Computed values

We ran AM05 on CsRbPb2I6 (Pmn21) (remark: doubtful: it includes the strain energy of another functional's geometry) and found that its E_f is -1.08 eV atom⁻¹.
When cubic ordered W0.625Mo0.375 (Im-3m) is calculated with r2SCAN meta-GGA (remark: doubtful), the DOS within ~0.2 eV of EF is 0.444 states/eV per atom.